DFT results

compound & case & method & Fermi contact hyperfine coupling a_iso of ¹⁷O [MHz] & anisotropic ¹⁷O hyperfine coupling constant b (A∥ = a + 2b) [MHz] & ¹⁷O C_Q [MHz] & Voronoi atomic spin population ρ [electrons] \\
\hline
alpha-Al2O3 & Al-site Fe (FeAl), charge +2, spin 3/2, about C3 symmetry, nucleus: O with 4 Al at 1.84 to 2.00 Å, 3.51 Å from the atom with the most spin, mean of 3 alike & PBEsol on HSE06 geometries & -0.80 & -0.95 & 2.24 & 0.015 \\